Computed values

1. zinc-blende cadmium sulphide, (001)-plane biaxial strain: -1%: DFT (PBE) D_calc 4.625 g/cm³, average nearest-neighbor distance 2.564 Å, min. Cd–1NN distance 2.564 Å, longest Cd–neighbour distance in the first coordination sphere 2.564 Å, strain along the (001) plane normal 1.403 % [expt.: unstrained CdS (cubic, F-43m): density 4.82 g/cm³]
2. cubic zirconium monosilicide (ZrSi) (Fm-3m): DFT-LDA D_calc 5.314 g/cm³, average nearest-neighbor distance 2.652 Å, a-axis length 5.303 Å, average nearest-neighbor distance at the 6-coordinate Si site 2.652 Å [expt.: ZrSi (phase not stated): density 5.56 g/cm³ (X-ray)]
3. tetragonal Hf4Ni3P8 (P-4m2): DFT (PBE) D_calc 8.439 g/cm³, average nearest-neighbor distance 2.449 Å, a-axis length 3.586 Å, lattice parameter c 17.41 Å, average distance from the Hf site to its first coordination shell 2.779 Å
4. trigonal gallium tantalate (GaTaO4) (P3121): DFT-LDA D_calc 5.148 g/cm³, average nearest-neighbor distance 1.816 Å, a-axis length 5.434 Å, lattice parameter c 11.91 Å, average nearest-neighbor distance at the 4-coordinate Ta site 1.843 Å
5. monoclinic ordered Sc0.8Ga0.2N (C2/m): DFT (PBEsol) D_calc 4.898 g/cm³, average nearest-neighbor distance 2.195 Å, a-axis length 10.34 Å, b-axis length 3.131 Å, lattice parameter c 7.644 Å, ∠(a, c) of the conventional cell 118.8 degrees
6. rock-salt cesium chloride (Fm-3m), -1% [110] uniaxial strain: DFT (PBEsol) D_calc 3.430 g/cm³, average nearest-neighbor distance 3.439 Å, min. Cs–1NN distance 3.439 Å, longest Cs–neighbour distance in the first coordination sphere 3.447 Å, average strain perpendicular to the loading direction 0.366 % [expt.: unstrained CsCl (halite type, Fm-3m): density 3.23 g/cm³ (high-temperature phase)]
7. trigonal barium titanium sulfide (BaTiS3) (P3m1): DFT (PBEsol) D_calc 4.074 g/cm³, average nearest-neighbor distance 2.562 Å, a-axis length 4.309 Å, lattice parameter c 7.131 Å, average nearest-neighbor distance at the 7-coordinate Ti site 2.582 Å
8. monoclinic HfO8Si3 (C2/m): DFT (PBEsol) D_calc 6.000 g/cm³, average nearest-neighbor distance 1.816 Å, a-axis length 8.599 Å, b-axis length 5.757 Å, lattice parameter c 4.372 Å, ∠(a, c) of the conventional cell 92.27 degrees
9. tetragonal CoCrO6Sr2 (P4/mmm): DFT (PBEsol) D_calc 5.861 g/cm³, average nearest-neighbor distance 2.022 Å, a-axis length 5.388 Å, lattice parameter c 3.730 Å, average nearest-neighbor distance at the 6-coordinate Cr site 1.861 Å
10. Zn3As2 (Ia-3), +2% biaxial strain in the (001) plane: DFT (PBE) D_calc 5.330 g/cm³, average nearest-neighbor distance 2.496 Å, min. As–1NN distance 2.479 Å, longest As–neighbour distance in the first coordination sphere 2.600 Å, strain along the (001) plane normal -2.298 % [expt.: unstrained Zn3As2 (phase not stated): density 5.578 g/cm³ (300 K, pycnometry)]
11. cubic AuLiSb (F-43m), +1.5% [110] uniaxial strain: DFT-LDA D_calc 8.788 g/cm³, average nearest-neighbor distance 2.711 Å, min. Sb–1NN distance 2.709 Å, longest Sb–neighbour distance in the first coordination sphere 2.719 Å, average strain perpendicular to the loading direction -0.643 %
12. orthorhombic niobium(V) oxide (Nb2O5) (Pbam): DFT (PBE) D_calc 3.578 g/cm³, average nearest-neighbor distance 1.843 Å, a-axis length 5.707 Å, b-axis length 12.09 Å, lattice parameter c 3.574 Å [expt.: Nb2O5 (phase not stated): density 4.47 g/cm³]
13. Cd2STe (P4/mmm): DFT (PBE) D_calc 6.399 g/cm³, average nearest-neighbor distance 2.922 Å, a-axis length 4.132 Å, lattice parameter c 5.844 Å, average nearest-neighbor distance at the 6-coordinate Cd site 2.922 Å
14. tetragonal BiNaO6Sn2 (P4mm): r2SCAN meta-GGA D_calc 6.954 g/cm³, average nearest-neighbor distance 2.106 Å, a-axis length 5.754 Å, lattice parameter c 4.078 Å, average nearest-neighbor distance at the 6-coordinate Sn site 2.048 Å
15. Hf2Cd (I4/mmm): DFT (PBE) D_calc 11.85 g/cm³, average nearest-neighbor distance 3.068 Å, a-axis length 3.085 Å, lattice parameter c 13.83 Å, average nearest-neighbor distance at the 12-coordinate Hf site 3.125 Å [expt.: a = 3.27, c = 11.88 Å (MoSi2 type)]
16. PdNiAg2Sn4 (P-3m1): DFT (PBEsol) D_calc 8.818 g/cm³, average nearest-neighbor distance 2.660 Å, a-axis length 4.125 Å, lattice parameter c 10.93 Å, average nearest-neighbor distance at the 8-coordinate Ag site 2.812 Å
17. ReSSe (P-6m2): PBE+D3(BJ) D_calc 9.212 g/cm³, average nearest-neighbor distance 2.468 Å, a-axis length 3.163 Å, lattice parameter c 12.37 Å, average nearest-neighbor distance at the 6-coordinate Re site 2.468 Å
18. rhombohedral InLuO3 (R-3): r2SCAN meta-GGA D_calc 8.442 g/cm³, average nearest-neighbor distance 2.152 Å, a-axis length 5.589 Å, lattice parameter c 14.74 Å, average nearest-neighbor distance at the 6-coordinate Lu site 2.242 Å [expt.: InLuO3 (P63cm): density 8.3 g/cm³]
19. tetragonal La2NiO6V (P4/mmm): DFT (PBE) D_calc 6.833 g/cm³, average nearest-neighbor distance 2.074 Å, a-axis length 3.846 Å, lattice parameter c 7.941 Å, average nearest-neighbor distance at the 6-coordinate Ni site 1.956 Å
20. cubic Ba2BiTaO6 (Fm-3m), -1.5% uniaxial strain along [001]: DFT (PBE) D_calc 7.808 g/cm³, average nearest-neighbor distance 2.237 Å, min. Bi–1NN distance 2.291 Å, longest Bi–neighbour distance in the first coordination sphere 2.344 Å, average strain perpendicular to the loading direction 0.318 %
21. orthorhombic GePbSn (Imm2): r2SCAN meta-GGA D_calc 6.681 g/cm³, average nearest-neighbor distance 2.718 Å, a-axis length 4.544 Å, b-axis length 13.58 Å, lattice parameter c 6.421 Å, average nearest-neighbor distance at the 4-coordinate Pb site 2.798 Å
22. hexagonal H3InO3 (P63/m): DFT (PBEsol) D_calc 4.317 g/cm³, average nearest-neighbor distance 1.162 Å, a-axis length 6.931 Å, lattice parameter c 3.066 Å, average nearest-neighbor distance at the 12-coordinate In site 2.407 Å [expt.: H3InO3 (dzhalindite, Im-3): density 4.37 g/cm³ (given as specific gravity)]
23. tetragonal AlCdFS2 (P4/mmm): DFT (PBEsol) D_calc 4.597 g/cm³, average nearest-neighbor distance 2.261 Å, a-axis length 4.713 Å, lattice parameter c 3.618 Å, average nearest-neighbor distance at the 22-coordinate Cd site 3.394 Å
24. orthorhombic BaMnPbSb (Imm2): DFT (PBE) D_calc 6.800 g/cm³, average nearest-neighbor distance 3.076 Å, a-axis length 4.407 Å, b-axis length 4.568 Å, lattice parameter c 25.29 Å, average distance from the Sb site to its first coordination shell 3.252 Å
25. hexagonal N2RuTa (P-6m2): DFT (PBEsol) D_calc 12.41 g/cm³, average nearest-neighbor distance 2.166 Å, a-axis length 2.918 Å, lattice parameter c 5.627 Å, average nearest-neighbor distance at the 6-coordinate Ru site 2.256 Å
26. monoclinic indium monoselenide: PBE+D3(BJ) D_calc 6.210 g/cm³, average nearest-neighbor distance 2.689 Å, a-axis length 11.89 Å, b-axis length 4.139 Å, lattice parameter c 4.506 Å, ∠(a, c) of the conventional cell 110.8 degrees [expt.: InSe (phase not stated): density 5.55 g/cm³]
27. rhombohedral Li2NbO6V (R3): DFT (PBE) D_calc 4.064 g/cm³, average nearest-neighbor distance 1.852 Å, a-axis length 5.105 Å, lattice parameter c 13.78 Å, average nearest-neighbor distance at the 6-coordinate V site 1.938 Å
28. monoclinic InLuO7Si2 (C2): DFT (PBE) D_calc 5.450 g/cm³, average nearest-neighbor distance 1.743 Å, a-axis length 6.769 Å, b-axis length 8.848 Å, lattice parameter c 4.767 Å, ∠(a, c) of the conventional cell 102.1 degrees
29. rhombohedral AsRh4Sn (R-3m): DFT (PBEsol) D_calc 10.11 g/cm³, average nearest-neighbor distance 2.454 Å, a-axis length 4.123 Å, lattice parameter c 20.26 Å, average nearest-neighbor distance at the 8-coordinate Sn site 2.595 Å
30. lithium fluoride (LiF), (001)-plane biaxial strain: -0.5%: DFT (PBE) D_calc 2.591 g/cm³, average nearest-neighbor distance 2.020 Å, min. F–1NN distance 2.020 Å, longest F–neighbour distance in the first coordination sphere 2.038 Å, strain along the (001) plane normal 0.424 % [expt.: unstrained LiF (rock-salt, Fm-3m): density 2.6 g/cm³]
31. MoCo9 (P-6m2): DFT (PBEsol) D_calc 9.512 g/cm³, average nearest-neighbor distance 2.440 Å, a-axis length 2.511 Å, lattice parameter c 20.02 Å, average nearest-neighbor distance at the 12-coordinate Co site 2.483 Å
32. tetragonal CuW (P4/mmm): DFT (PBEsol) D_calc 15.09 g/cm³, average nearest-neighbor distance 2.615 Å, a-axis length 2.615 Å, lattice parameter c 3.980 Å, average nearest-neighbor distance at the 14-coordinate Cu site 2.828 Å